First-principles data

Mg3Hf2ZrN6 in C2/m, monoclinic | r2SCAN shifted to the HSE06 gap | computed absorption edge offset above Eg 1.17 eV | direct absorption onset at α = 10 μm⁻¹ 3.37 eV | α_direct at λ = 589 nm 0.00 per μm | theoretical maximum power conversion efficiency of a 0.5 μm thick solar cell from direct absorption 1.4 %